Calculated properties

crystal & method & remark & result \\
\hline
Fm$\bar{3}$m Na$_2$Se(111) covered by P6$_3$/mcm Zr$_5$Al$_3$C(0001) & r²SCAN+rVV10 & this method failed a lab check: work of separation & work of separation 0.57 J/m² \\
Cu₃TaTe₄ (110)/K₂PtCl₄ (201) interface & r²SCAN+rVV10 & - & work of separation 0.35 J/m² \\
film of Bi(0001) on ThO$_2$(110) & r²SCAN+rVV10 & this method failed a lab check: a work of adhesion's change between two substrates & work of separation 0.48 J/m²; work of adhesion (at most twice the metal's surface energy) 0.48 J/m²; contact angle 69 degrees \\
I$\bar{4}$2d SiO$_2$(110) covered by R$\bar{3}$m RbHoO$_2$(10$\bar{1}$4) & r²SCAN+rVV10 & - & work of separation 1.22 J/m²; interface dipole -1.57 eV \\